Computed values

- Mg2Sc6FeCo3 (I4mm, No. 107): PET-OMat-S (machine-learned potential) B_0 71 GPa
- Zn3WN4 (I-42m): PBEsol B_0 164 GPa
- SrS4 (strontium tetrasulfide) (C2/c, No. 15): PBEsol B_0 32 GPa
- LaZnGaAl2 (Imm2): MACE-MPA-0 (machine-learned potential) B_0 73 GPa